Calculated properties

Calculations on a Ga atom (bonded to 5 O at 1.84 to 2.03 Å) in Ga2O3 in the amorphous state (sample 6, generated by quenching, no defect introduced) with LAK on r2SCAN geometries (remark: such values missed their lab check; a learned potential made the glass; the sign means little, as η is near 1) yield a ⁷¹Ga QCC (C_Q) of -25.5 MHz. With r2SCAN, we obtain for an O atom (bonded to 2 In and 1 Ga; 2.66 Å from the defect) at interstitial H (charge -1; as a hydroxyl; nearest metals In at 2.6 Å, Ga at 2.7 Å, In at 2.8 Å, Ga at 2.8 Å and In at 2.8 Å) in In-Ga-Zn oxide (amorphous, 2:2:1 metal atomic ratio) (remark: not checked against measurements; a learned potential made the glass; metals trap two of the electrons, and in HSE06 such forms are almost never as stable as charge +1; includes a lasting rearrangement of the glass; without the cell's charged background, about 0.2 eV higher per unit of positive charge; with the core hole its sign may differ) an O 1s XPS binding energy shift (initial-state approximation) referenced to the mean of all O sites in the defect-free film of -0.37 eV and an O 1s BE shift (initial state only, same atom, defective minus pristine) of -0.04 eV. Calculations on a nonpolar o-phase (Pbcn) Hf0.5Zr0.5O2 (111) film with 5 layers of metal ions and vacuum on both sides (Miller indices referred to a 4.9 × 5.7 × 5.2 Å cell, alternating Hf and Zr planes, under -1.5% biaxial strain, clean surfaces) with r2SCAN+rVV10 (remark: not checked against measurements; it may have no barrier to the lower form; only metastable) yield an in-plane cation–anion polar displacement magnitude δ_∥ at the film center of 0.046 Å and a polar displacement Δz (cation minus anion) in the central layers of the slab, toward the positive surface of 0.001 Å. Calculations on the H(i)–Ti(Mg) center in magnesium oxide (MgO) (charge -1, C3v symmetry, local vibrational mode: the 2nd highest of 2, 2-fold degenerate) with PBEsol at r2SCAN's lattice yield a harmonic vibrational wavenumber of 1568 cm⁻¹. Calculations on the etch step (*O)2Si(OH)2 + H2O(g) → (*O)Si(OH)3 + *OH (H2O breaking the Si-O back bond; once the site has reacted with 1 H2O) on α-cristobalite SiO2(101) with 4.9 NH2 per 100 Å² (A_cell = 1.63 nm²) with r2SCAN+rVV10 (remark: the surface is metastable, as it has a lower form; charges from the smooth valence density) yield a total Bader charge of the gas-derived atoms at the transition state of -0.07 e and a total Bader charge of the gas-derived atoms in the adsorbed product state of -0.12 e. Calculations on the etch step (*N)ZrF3 + HF(g) → *NH + ZrF4(g) (HF breaking the last Zr-N back bond; once the site has reacted with 2 HF; Zr in place of the reacting Si atom; the site also has a dative bond to *NH2) on (0001) surface of β-Si3N4 terminated by NH2 (6.0 nm⁻²) and NH (6.0 nm⁻²) (A_cell = 1.50 nm²) with transition-state theory on rev-vdW-DF2//r2SCAN+rVV10 (remark: r2SCAN+rVV10 missed its lab check on barriers) yield a log10 of the rate constant in s⁻¹ for passage from the adsorbed state through the TS at 25 °C of -6.2, a log10 of the rate constant in s⁻¹ for passage from the adsorbed state through the TS at 250 °C of 1.9 and a log10 of the rate constant in s⁻¹ for passage from the adsorbed state through the TS at 600 °C of 6.2. With RPBE on r2SCAN geometries, we obtain for Ge dissolved in titanium monosilicide (TiSi) (#62) (rich limits from the elemental reference phases or the onset of spontaneous vacancy formation, neglecting secondary compound phases) (remark: not checked against measurements) an activation energy for interstitial diffusion at equilibrium under Ti-rich conditions, referenced to the most stable site of 6.90 eV and an activation energy for interstitial diffusion at equilibrium under Si-rich conditions, referenced to the most stable site of 5.42 eV. With harmonic transition-state theory on r2SCAN+rVV10//rev-vdW-DF2, we obtain for the reaction Ta(NH2)Cp(CO)2* → Ta(NH2)Cp(CO)* + CO* on N-terminated ε-TaN(10-11) (remark: the same calculation in rev-vdW-DF2 missed its lab check on barriers) a log₁₀ of the forward rate constant k_f (s⁻¹) at 200 °C of 8.6, a log₁₀ of the forward rate constant k_f (s⁻¹) at 300 °C of 9.3, a log₁₀ of the forward rate constant k_f (s⁻¹) at 400 °C of 9.9 and a log10 k_b (s⁻¹ per site, unit coverages) at 300 °C of 4.9. With harmonic transition-state theory on r2SCAN+rVV10//rev-vdW-DF2, we obtain for HCHO* → HCO* + H* on Ru(0001) at a MeCp precoverage of 1.9 nm⁻² (slab cell with a surface area of 1.59 nm²) (remark: the same calculation in rev-vdW-DF2 missed its lab check on clean surfaces' barriers; an adsorbed state may be short-lived) a log10 k_b (s⁻¹ per site, unit coverages) at 300 °C of 6.5. With LAK on r2SCAN geometries, we obtain for an O atom (bonded to 3 In and 1 Zn; 3.75 Å from the defect) at interstitial H (charge -1; as a hydroxyl; nearest metals Zn at 2.5 Å, In at 2.6 Å, In at 2.6 Å, Zn at 2.7 Å and In at 2.9 Å) in a-In-Zn-O (cation ratio In:Zn = 2:1) (remark: such values missed their lab check; a learned potential made the glass; it may ionize in a larger cell; metals trap two of the electrons, and in HSE06 such forms are almost never as stable as charge +1; includes a lasting rearrangement of the glass) a ¹⁷O quadrupole coupling C_Q (eQV_zz/h) of -1.77 MHz. With r2SCAN+rVV10//rev-vdW-DF2, we obtain for the reaction SiHCl3* → SiHCl2* + Cl* on Si-terminated NbSi2(10-12) precovered with 9.1 Cl per nm² (slab cell with a surface area of 1.53 nm²) (remark: the same calculation in rev-vdW-DF2 missed its lab check on clean surfaces' barriers; the layer has a lower arrangement that the search missed; the surface itself rearranges; counts from the reactant's rearranged layer; the top may be too high, as its layer is in a higher form than the reactant's; the search may have missed a lower arrangement of the layer; may include a further rebuilding of the surface; the clean surface's value is doubtful; it binds differently on the clean surface) an E_TS(covered) − E_TS(clean), both relative to the gas phase of 2.21 eV. With r2SCAN on HSE06 geometries, we obtain for the F(O)–C(O) center in monoclinic zirconium dioxide (#14) (charge 0, spin 1/2, on the O site with 4 Zr at a mean 2.21 Å and the O site with 3 Zr at a mean 2.09 Å, about C1 symmetry, nucleus: Zr with 5 O at 2.09 to 2.17 Å, 1 F at 2.22 Å and 1 C at 2.24 Å, 2.24 Å from the atom with the most spin) (remark: this charge is never the stable one) a ⁹¹Zr nuclear quadrupole coupling constant (NQCC) of -37.3 MHz and a Voronoi spin population of the atom of 0.061 electrons. Calculations on an O atom (bonded to 1 In, 1 Ga and 2 Zn at 1.91 to 2.11 Å) in In-Ga-Zn oxide (amorphous, 1:4:1 metal atomic ratio) (sample 7, generated by quenching, no defect introduced) with LAK on r2SCAN geometries (remark: such values missed their lab check; a learned potential made the glass) yield a ¹⁷O quadrupole coupling C_Q (eQV_zz/h) of -1.78 MHz. Calculations on an O vacancy with added H and OH near the interface of GeO2 on Ge(001) (0.4 Å into the a-GeO2 from interface 1) with TASK (remark: one site in one model; one charge is only metastable; a lower structure may be missing; the same calculation in HSE06 missed its lab check) yield an E_t − E_v (+2/+1), Ge of 0.90 eV, an E_t − E_v (+2/0), Ge of -0.39 eV and an E_t − E_v (+1/0), Ge of -1.67 eV. With CCSD(T)//ωB97X-D3(BJ), we obtain for the gas-phase ion-pair formation e⁻ + MoCpBr2 → MoBr2⁻ + Cp⁺ + e⁻ (remark: not checked against measurements; a large triples correction) a thermochemical threshold at 0 K of 9.74 eV. With r2SCAN ΔSCF, we obtain for the V(S)–V(S) center in sphalerite (zinc sulphide) (charge 0, atom: Zn with 2 S at 2.41 to 2.47 Å and 2 Zn at 2.64 to 2.86 Å, part of the defect) (remark: such values missed their lab check, which had only other elements) a Zn 2p XPS chemical shift relative to the defect-free host of 0.30 eV, a Zn 2p BE shift due to initial-state effects, relative to the perfect lattice of 0.43 eV and a final-state term of the Zn 2p CLS (referenced to the defect-free bulk) of -0.13 eV. With LAK on r2SCAN geometries, we obtain for an O atom (neighbours Ga at 1.84 Å (which has 4 O), Zn at 1.87 Å (3 O), Zn at 1.91 Å (4 O); 3.33 Å from the defect) at an O vacancy (charge 0; the missing O was bonded to 2 In and 1 Zn; nearest metals In at 1.9 Å, Zn at 2.3 Å, Zn at 2.6 Å, In at 2.7 Å and Zn at 3.2 Å) in In-Ga-Zn oxide (amorphous, 2:1:2 metal atomic ratio) (remark: such values missed their lab check; a learned potential made the glass; it may ionize in a larger cell) a ¹⁷O quadrupole coupling C_Q (eQV_zz/h) of 4.22 MHz and an asymmetry parameter of the nuclear quadrupole interaction of 0.52. With r2SCAN+rVV10, we obtain for Re(Mg) in Mg3CdTe4 (#215) (ordered phase of the alloy) (remark: this charge state isn't settled) a net atomic charge of Re from Bader analysis, defect charge state +3 of 0.54 e, a net atomic charge of Re from Bader analysis, defect charge state +2 of 0.50 e, a net atomic charge of Re from Bader analysis, defect charge state +1 of 0.43 e, a net atomic charge of Re from Bader analysis, defect charge state 0 of 0.37 e and a net atomic charge of Re from Bader analysis, defect charge state -1 of 0.20 e. Calculations on one NH3 molecule in borosilicate glass with an atomic ratio B:Si = 4:15 (modeled as Si30B8O72) (at one cell's bottleneck, in a ring of 7 Si and 7 O atoms, centred 1.85 Å from the nearest atom of the undisturbed glass, closest contact H to O 2.01 Å) with transition-state theory on r2SCAN+rVV10 (remark: not checked against measurements; the glass is a bond-switching model; may hold only below about 10^-2 Pa; a lower path may be missing; uncertain by an order of magnitude or more; a real film may be far more permeable) yield a log10 permeability coefficient (mol m⁻¹ s⁻¹ Pa⁻¹) for that cell at 25 °C, dilute gas of -26.6. Calculations on gas-phase abstraction from Al(CH3)2Cl by atomic bromine to form Al(CH2)(CH3)Cl and HBr with PBE0-D3(BJ)//ωB97X-D3(BJ) (remark: the same calculation in ωB97M-V missed its lab check on activation energies; the saddle lies below the separated products) yield an activation enthalpy ΔH‡ at 298 K for the doublet pathway from isolated reactants of 19.1 kJ/mol. Calculations on wz-ZnS with a cation-site Mg concentration of 8.33% (no applied stress, one quasirandom Zn44Mg4S48 supercell, single-domain homogeneous reversal by way of the h-BN-type structure) with r2SCAN+rVV10 (remark: not checked against measurements) yield a ferroelectric switching energy barrier of 323.6 meV per formula unit and an E_reversed − E_initial (dopants fixed in place) of 0.0 meV per formula unit. With r2SCAN, we obtain for anatase TiO2 (I41/amd) doped with Cl on 1.56% of the O sites (9.1×10²⁰ cm⁻³) (periodic array of neutral dopants, at the undoped r2SCAN lattice, site symmetry m) (remark: the same calculation in HSE06 missed its lab check; another form is close in energy, and other methods may prefer it) a relative change in optical effective mass due to spin-orbit coupling for the undoped host with rigid bands at the same electron density of 0.0 %. With HISS, we obtain for interstitial H near the interface of HfO2 on Ga-terminated GaAs(001) (2.5 Å into the GaAs from interface 2, the lower cation-terminated (001) face of GaAs against HfO2, bonded to 1 As at charge +1, bonded to 1 Ga at charge -1) (remark: one site in one model; a metastable level in HSE06; the same calculation in HSE06 missed its lab check) an E_t − E_v (+1/0), GaAs of 1.40 eV and an E_t − E_v (0/-1), GaAs of 0.49 eV. With r2SCAN+rVV10, we obtain for the band of the rock of CH3 bonded to Si (mixed with the antisymmetric Si-C stretch of CH3 bonded to Si; the 3rd highest in wavenumber of 3 such; 2 modes per cell) at the reacting site after the step O-H* + SiMe3(NMe2) → O-SiMe3* + HNMe2 on (OH + H)/Ge(100)-(2×1) with one pair on every dimer and all pairs oriented alike along the row (1.3 nm² per periodic cell) (remark: the product may have lower forms) a portion of the band attributable to the stated motion of 74 %.